Simulation summary

## D8m Cr5Si3
HSEsol results
formation energy: -0.08 eV/atom
experiment: formation enthalpy -211.4 kJ/mol (298 K)

## 2H-MoSe2 (P63/mmc), on the r2SCAN+rVV10 structure
G₀W₀@r²SCAN results
theoretical VBM–CBM gap: 1.30 eV
experiment: band gap 1.1 eV (n-type)